{"formula": "FeO", "sg": "C2/m, no. 12", "xc": "a symmetry test for polarity (on r2SCAN's structure)", "theoretical polarization switching field [MV/cm]": 0}
{"formula": "ZnMnTi2O6", "sg": "R3, no. 146", "xc": "a switching path (energies and Berry phases in r2SCAN+U)", "theoretical polarization switching field [MV/cm]": 170.8}
{"formula": "K4CuIn5Se10", "sg": "P-1, no. 2", "xc": "a symmetry test for polarity (on r2SCAN+rVV10's structure)", "theoretical polarization switching field [MV/cm]": 0}